Computed values

Calculations on Cd6SeSTe4 (P3) with BLYP yield an alloy formation enthalpy from the P31m parent compounds Cd3SeTe2 and Cd3STe2 of -0.412 meV/atom.